Simulation summary

lead hexaferrite (PbFe12O19) (space group P63/mmc) was studied in r2SCAN+U, corrected for spin-orbit coupling, where its calculated band gap Eg equals 1.9 eV. In the lab, it shows a band gap of 2.3 eV (n-type electrode).

Within PBE0, K4Nb2S11 (space group Pca21) is found to have a formation energy of -1.0 eV/atom.